Computed values

[r2SCAN meta-GGA] tetragonal SrAu2ZnAl (space group I-4m2): real part of the dielectric function at 633 nm = -12, dielectric loss factor ε″ at 633 nm wavelength = 18
[r2SCAN meta-GGA] hexagonal MoRu3 (space group P-6m2): real part of the dielectric function at 633 nm = -4.8, dielectric loss factor ε″ at 633 nm wavelength = 45
[r2SCAN meta-GGA] tetragonal FeRh8 (space group I4/mmm): real part of the dielectric function at 633 nm = -36, dielectric loss factor ε″ at 633 nm wavelength = 34
[r2SCAN meta-GGA] trigonal CaPdAsO6 (space group P312): real part of the dielectric function at 633 nm = 4.8, dielectric loss factor ε″ at 633 nm wavelength = 0.53
[r2SCAN meta-GGA] tetragonal Hf2Au3 (space group P4/nmm): real part of the dielectric function at 633 nm = 8.1, dielectric loss factor ε″ at 633 nm wavelength = 17
[r2SCAN meta-GGA] V2MoRh3 (space group P4/mmm): real part of the dielectric function at 633 nm = 0.61, dielectric loss factor ε″ at 633 nm wavelength = 45
[r2SCAN meta-GGA] delta-WN (space group P-6m2): real part of the dielectric function at 633 nm = -13, dielectric loss factor ε″ at 633 nm wavelength = 4.6
[r2SCAN meta-GGA] rhombohedral Ca4Ag2AuIn (space group R-3m): real part of the dielectric function at 633 nm = -6.4, dielectric loss factor ε″ at 633 nm wavelength = 4.2
[r2SCAN meta-GGA] tetragonal La2Ni4Ge3As (space group P4mm): real part of the dielectric function at 633 nm = 1.2, dielectric loss factor ε″ at 633 nm wavelength = 15
[r2SCAN meta-GGA] Mg6AuBi2 (space group P-62m): real part of the dielectric function at 633 nm = 8.0, dielectric loss factor ε″ at 633 nm wavelength = 32
[r2SCAN meta-GGA] CaRh2GaP (space group I4mm): real part of the dielectric function at 633 nm = 0.92, dielectric loss factor ε″ at 633 nm wavelength = 20
[r2SCAN meta-GGA] orthorhombic Mg2IrP (space group Amm2): real part of the dielectric function at 633 nm = -2.8, dielectric loss factor ε″ at 633 nm wavelength = 16
[r2SCAN meta-GGA] orthorhombic K3Pd2H4 (space group Cmcm): real part of the dielectric function at 633 nm = 1.2, dielectric loss factor ε″ at 633 nm wavelength = 1.2
[r2SCAN meta-GGA] cubic ScTaRu2 (space group Fm-3m): real part of the dielectric function at 633 nm = 7.3, dielectric loss factor ε″ at 633 nm wavelength = 23
[r2SCAN meta-GGA] CaNi2Al (space group Pmmn): real part of the dielectric function at 633 nm = -5.1, dielectric loss factor ε″ at 633 nm wavelength = 14
[r2SCAN meta-GGA] tetragonal BaAu4Ge3 (space group P4/mmm): real part of the dielectric function at 633 nm = -0.14, dielectric loss factor ε″ at 633 nm wavelength = 19
[r2SCAN meta-GGA] NbAlB (space group Cmcm): real part of the dielectric function at 633 nm = 15, dielectric loss factor ε″ at 633 nm wavelength = 13
[r2SCAN meta-GGA] hexagonal Zr6PtAl2 (space group P-62m): real part of the dielectric function at 633 nm = 4.1, dielectric loss factor ε″ at 633 nm wavelength = 23
[r2SCAN meta-GGA] hexagonal Zr3NiRhPdAl3 (space group P-6): real part of the dielectric function at 633 nm = 5.9, dielectric loss factor ε″ at 633 nm wavelength = 29
[r2SCAN meta-GGA] WFeRhIr (space group I-4m2): real part of the dielectric function at 633 nm = 13, dielectric loss factor ε″ at 633 nm wavelength = 34
[r2SCAN meta-GGA] monoclinic Mg8IrPt2 (space group C2/m): real part of the dielectric function at 633 nm = -11, dielectric loss factor ε″ at 633 nm wavelength = 13
[r2SCAN meta-GGA] La2Pd5P2 (space group P4/mmm): real part of the dielectric function at 633 nm = 9.5, dielectric loss factor ε″ at 633 nm wavelength = 22
[r2SCAN meta-GGA] tetragonal ScHfAu2 (space group P4/mmm): real part of the dielectric function at 633 nm = -3.1, dielectric loss factor ε″ at 633 nm wavelength = 8.8
[r2SCAN meta-GGA] Ti2SnP (space group R3m): real part of the dielectric function at 633 nm = 5.2, dielectric loss factor ε″ at 633 nm wavelength = 22
[r2SCAN meta-GGA] rhombohedral Li3Zn2 (space group R-3m): real part of the dielectric function at 633 nm = -15, dielectric loss factor ε″ at 633 nm wavelength = 7.2
[r2SCAN meta-GGA] tetragonal YHfGe (space group I4/mmm): real part of the dielectric function at 633 nm = 4.1, dielectric loss factor ε″ at 633 nm wavelength = 15
[r2SCAN meta-GGA] NbNi2Ru (space group P4/mmm): real part of the dielectric function at 633 nm = -5.4, dielectric loss factor ε″ at 633 nm wavelength = 50
[r2SCAN meta-GGA] tetragonal MgCu6Ge2 (space group P4/mmm): real part of the dielectric function at 633 nm = -7.0, dielectric loss factor ε″ at 633 nm wavelength = 13
[r2SCAN meta-GGA] orthorhombic BaPdGe2 (space group Pmmn): real part of the dielectric function at 633 nm = 4.8, dielectric loss factor ε″ at 633 nm wavelength = 12
[r2SCAN meta-GGA] hexagonal Ce2ScB6C3 (space group P6/mmm): real part of the dielectric function at 633 nm = -1.1, dielectric loss factor ε″ at 633 nm wavelength = 19
[r2SCAN meta-GGA] tetragonal CaLa2Pd4Al3 (space group P-4m2): real part of the dielectric function at 633 nm = -5.1, dielectric loss factor ε″ at 633 nm wavelength = 13
[r2SCAN meta-GGA] orthorhombic La3Ni4In4 (space group Immm): real part of the dielectric function at 633 nm = 1.6, dielectric loss factor ε″ at 633 nm wavelength = 23